| Formula | System | Theory | Result |
|---|---|---|---|
| RC for gas-phase oxidative addition of HBr at Rh(Me-amd)(CO)₂ (→ RhH(Me-amd)Br(CO)₂) | singlet; Me-amd: N,N'-dimethylacetamidinate | ωB97X-D3(BJ) | length of the Br–H bond that is cleaved in the reaction 1.48 Å; bromine-hydrogen bond order from Mayer analysis for the bond that the reaction breaks 0.81; d(Rh–Br) for the bond formed by the reaction 3.48 Å; Rh–Br Mayer BO (bond made in the reaction) 0.13; d(Rh–H) for the bond formed by the reaction 2.03 Å; Rh–H Mayer BO (bond made in the reaction) 0.13 |
| RhH(CO)₃ + HBr → RhH₂Br(CO)₃ (gas phase, oxidative addition) | - | ωB97X-D3(BJ) | bromine–hydrogen distance across the broken bond in the product 3.03 Å; residual Br···H Mayer bond order in the product after cleavage of that bond 0.00; Rh-Br distance in the product (new bond) 2.54 Å; MBO(Rh–Br) for the new bond in the product 0.82; Rh-H distance in the product (new bond) 1.56 Å; MBO(Rh–H) for the new bond in the product 0.83 |
| entrance-channel complex between Ir(acac)(CO) and HBr on the gas-phase oxidative-addition path to IrH(acac)Br(CO) | singlet; acac: acetylacetonate | ωB97X-D3(BJ) | length of the Br–H bond that is cleaved in the reaction 1.43 Å; bromine-hydrogen bond order from Mayer analysis for the bond that the reaction breaks 0.93; d(Ir–Br) for the bond formed by the reaction 2.45 Å; Ir–Br Mayer BO (bond made in the reaction) 0.54; d(Ir–H) for the bond formed by the reaction 2.93 Å; Ir–H Mayer BO (bond made in the reaction) 0.00 |